[r²SCAN ΔSCF] baddeleyite-type HfO2, Au interstitial defect (Au_i), charge +3, atom: Hf with 7 O at 2.01 to 2.28 Å and 1 Au at 2.64 Å, 2.6 Å from the defect (remark: such values missed their lab check, which had only other elements; the frozen core may make Hf's shifts 10 to 20% too large): E_B(Hf 4f) − E_B(Hf 4f, perfect crystal) = 0.75 eV, initial-state Hf 4f binding-energy shift with respect to the pristine crystal = 0.82 eV, final-state relaxation contribution to the Hf 4f BE shift from the perfect-lattice value = -0.07 eV